Simulation summary

compound & symmetry & case & functional & remark & result \\
\hline
CaPdZn11 & C2/m & - & r2SCAN & - & Fermi-level DOS projected onto Ca 3d orbitals (per eV per Ca atom) 0.83; Fermi-level DOS projected onto Pd 4d orbitals (per eV per Pd atom) 0.18; Fermi-level DOS projected onto Zn 3d orbitals (per eV per Zn atom) 0.008 \\
Ca3PtIn3Sn2 & P-62m & - & r2SCAN & - & real part ε_1 of the complex permittivity for 633 nm light -0.70; imaginary part of the dielectric constant at a wavelength of 633 nm 28 \\
ZnIn2SnP4 & I-42m & - & HSE06 & - & calculated smallest direct band-gap energy E_g,dir 1.46 eV; calculated E_gap with SO coupling 1.43 eV; calculated direct band gap with SOC 1.43 eV \\
La2Pd3Ge3 & Pmmn & - & r2SCAN & - & interband ε_2 at 0.5 eV 66; interband ε_2 at 0.75 eV 34; interband ε_2 at 1 eV 25; interband ε_2 at 1.25 eV 17; interband ε_2 at 1.5 eV 13; interband ε_2 at 2 eV 10 \\
SrAu3In4 & P4/mmm & - & r2SCAN & - & single-crystal elastic constant C11 99.1 GPa; single-crystal elastic constant C12 44.8 GPa; single-crystal elastic constant C13 60.9 GPa; single-crystal elastic constant C33 101 GPa; single-crystal elastic constant C44 24.6 GPa; single-crystal elastic constant C66 21.0 GPa \\
Y2AlSnC & P4/mmm & - & r2SCAN & - & normalized first moment of the occupied Sn 5p projected density of states about E_F -2.54 eV; number of electrons in occupied 2p states per C atom 3.5; normalized first moment of the occupied C 2p projected density of states about E_F -3.48 eV \\
K2CrHf2S6 & C2/m & - & r2SCAN & - & magnitude of m_s(Cr) with SOC 3.36 Bohr magnetons \\
LiCaInN2 & P2_1/c & - & r2SCAN & - & electron band mass 0.23 mₑ \\
C19H24N4O3 & P1 & - & r2SCAN+rVV10 & - & number of electrons in occupied 2p states per C atom 2.7; carbon 2p band centre (filled states only, valence band top at zero) -4.75 eV; number of electrons in occupied 1s states per H atom 0.7; hydrogen 1s band centre (filled states only, valence band top at zero) -5.04 eV; number of electrons in occupied 2p states per O atom 4.6; oxygen 2p band centre (filled states only, valence band top at zero) -3.22 eV \\
Mo2Rh & I4/mmm & - & r2SCAN & - & DOS at E_F 0.42 per eV per atom \\
La4SbPTe2 & P2/m & 121Sb Mössbauer spectrum & r2SCAN+rVV10 & - & Sb isomer shift relative to InSb 1.17 mm/s; Mössbauer quadrupole coupling of antimony -0.66 mm/s; electric field gradient V_zz at Sb 1.50 ×10²¹ V/m²; η_Q(Sb) 0.12 \\
NbS3 & P21/m & - & r2SCAN+rVV10 & metallic, and in good metals electrons carry most of the heat & B/G 1.73; speed of sound (longitudinal) 4.84 km s⁻¹; transverse speed of sound 2.76 km s⁻¹; average acoustic velocity 3.07 km s⁻¹; T_D 348 K; minimum lattice contribution to the thermal conductivity 0.83 W m⁻¹ K⁻¹ \\
La5Ga5Al2 & C2/m & - & r2SCAN & - & unscreened Drude plasma energy 2.86 eV; lowest bare plasma energy over all polarisations 2.29 eV; ħω of the lowest plasmon 12.62 eV; plasmonic figure of merit −ε′/ε″ at 633 nm 0.07; solar absorptance α_s (opaque) 43 %; T_vis of a 10 nm film 25 % \\
MgRh2Ga & P4/mmm & - & r2SCAN & - & real part ε_1 of the complex permittivity for 633 nm light -0.74; imaginary part of the dielectric constant at a wavelength of 633 nm 16 \\
scandium monoxide & P6_3/mmc & - & r2SCAN & - & electric field gradient V_zz at Sc 1.17 ×10²¹ V/m²; η_Q(Sc) 0.00; Sc NQCC (absolute value) 6.24 MHz; Sc NQR frequency ν_NQR (highest line) 1.34 MHz; electric field gradient V_zz at O -2.84 ×10²¹ V/m²; η_Q(O) 0.00 \\
Lu2Mn2O7 & Fd-3m & - & HSE06 & - & calculated band gap 2.73 eV \\